Calculated properties

r²SCAN run on ZnAl3 [Cmmm] finished: resistivity times mean free path along worst axis = 6.77 ×10⁻¹⁶ Ω m²